With DFT-r2SCAN, we obtain for NbOF3 (niobium oxide trifluoride) in Cc an ε∞ of 2.97, a lowest optical phonon frequency at Γ of 97 cm⁻¹, a highest Γ-point phonon frequency including LO–TO splitting of 940 cm⁻¹ and an average frequency ω_avg of the polar lattice vibrations of 191 cm⁻¹.